Computed values

formula, symmetry, system, method, result
ZrPtSi, Pnma, +1.5% biaxial strain in the (001) plane, PET-OMAD-S (machine-learned potential), "energy relative to the unstrained cell 6.922 meV/atom; mean in-plane stress, positive in tension 4.487 GPa"
monoclinic Fe1 Ni2 Pt3, "P2/m, No. 10", +1.6% isotropic strain within the (001) plane, PET-OMat-S (machine-learned potential), "energy relative to the unstrained cell 4.398 meV/atom; mean in-plane stress, positive in tension 2.889 GPa"
Ga4ScAlN6, Cm, -1.2% uniaxial strain along [001], DFT (r2SCAN), "energy relative to the unstrained cell 1.205 meV/atom; uniaxial stress, positive in tension -2.734 GPa"
Se4 Sn1 V1, -, "2D sheet, in-plane uniaxial ε = +1%, ⊥ shortest lattice translation, other dimensions kept constant", SevenNet-l3i5 (machine-learned potential), "energy relative to the unstrained cell 0.569 meV/atom; uniaxial stress, positive in tension 0.453 N/m"
ordered Hf0.5Zr0.5Se2, -, "2D sheet, in-plane uniaxial ε = +2.4%, ⊥ shortest lattice translation, other dimensions kept constant", MACE-MPA-0+D3(BJ) (machine-learned potential), "energy relative to the unstrained cell 4.776 meV/atom; uniaxial stress, positive in tension 1.515 N/m"
Na2SrGeS4, I-42m, +3% uniaxial strain along [001], DFT (r2SCAN), "energy relative to the unstrained cell 2.892 meV/atom; uniaxial stress, positive in tension 1.280 GPa"
rhombohedral ordered BiSbSe1.5Te1.5, "R3m, No. 160", -3% isotropic strain within the (0001) plane, PBE+D4, "energy relative to the unstrained cell 14.29 meV/atom; mean in-plane stress, positive in tension -2.621 GPa"
trigonal Co1 Ni2 Si6, "P-3m1, No. 164", -1.5% isotropic strain within the (0001) plane, GFN1-xTB (tight binding), "energy relative to the unstrained cell 2.812 meV/atom; mean in-plane stress, positive in tension -1.600 GPa"
orthorhombic B1 Fe1 Mo1, "Fmmm, No. 69", +3% isotropic strain within the (001) plane, SevenNet-0 (machine-learned potential), "energy relative to the unstrained cell 16.46 meV/atom; mean in-plane stress, positive in tension 7.561 GPa"
rhombohedral Ge1 Mg2 O6 Ti1, "R3, No. 146", "+1.6% strain along [0001], no Poisson relaxation", rigid-ion Morse (force field), "energy relative to the unstrained cell 2.245 meV/atom; uniaxial stress, positive in tension 4.345 GPa"
monoclinic Ge1 O6 Si2, "C2, No. 5", "under biaxial strain of +2.4% in the (001) plane, other dimensions fixed", DFT-PBEsol, "energy relative to the unstrained cell 3.527 meV/atom; mean in-plane stress, positive in tension 1.756 GPa"
NaAlAsI, Fmmm, +0.5% biaxial strain in the (010) plane, MACE-MPA-0+D3(BJ) (machine-learned potential), "energy relative to the unstrained cell 0.294 meV/atom; mean in-plane stress, positive in tension 0.358 GPa"